vdW-DF-cx predicts that ZnPSe (#31) has a density of states within about 0.2 eV of the Fermi energy of 0.372 states/eV per atom, a polarization-averaged intraband plasma energy of 4.601 eV and an orientation-averaged ρλ product of 15.96 10⁻¹⁶ Ω m².

DFT-PBEsol predicts that Ta3NbW2Mo2 (Pmm2) has a density of states within about 0.2 eV of the Fermi energy of 0.650 states/eV per atom, a G_VRH of 85.12 GPa, a VRH Young's modulus of 229.5 GPa, a Poisson's ratio (Voigt–Reuss–Hill average) of 0.348, an aggregate compressional wave velocity V_P of 4.910 km s⁻¹ and a v_t (polycrystal) of 2.371 km s⁻¹.